Within harmonic transition-state theory on RPBE//rev-vdW-DF2, transfer of H from adsorbed Mo((CH3)3CN)2Cl2 to the surface, giving Mo(CH3C(CH2)(CH3)N)((CH3)3CN)Cl2* and H*, on Mo(110) carrying 11.4 O per nm² (1.75 nm² cell) (remark: the layer has a lower arrangement that the search missed; the barrier may be too high, as the path starts above the reactants' lowest state; the layer rearranges into a higher form than its reference, and a lower one may exist; may be too fast, as any rise to the separated fragments isn't counted) is found to have a log10(reaction probability per collision from the gas) at 300 °C, site blocking by the layer ignored of -44.3.
Within harmonic transition-state theory on rev-vdW-DF2, the Rh(hfac)(CO)2* → Rh(hfac)(CO)* + CO* step on a rhodium(111) surface precovered with 10.2 silicon atoms per nm² (1.57 nm² cell, hfac: hexafluoroacetylacetonate) (remark: this method missed its lab check on clean surfaces' barriers; the barrier may be too high, as the path starts above the reactants' lowest state; may be too fast, as any rise to the separated fragments isn't counted) is found to have a log10 of the reaction probability per incident gas molecule at 300 °C of 0.0.